Calculated properties

Calculations on the gas-phase reaction Al(CH2CHCH2)(N(CH3)2)2 → AlH(CH2CHCH2)(N(CH3)2) + CH3NCH2 with transition-state theory on ωB97M-V//PBE0-D3(BJ) with Lindemann falloff (remark: this method missed its lab check on main-group rates) yield a log10 of the first-order rate constant in s⁻¹ at 300 °C under 100 Pa of N2 of -2.7.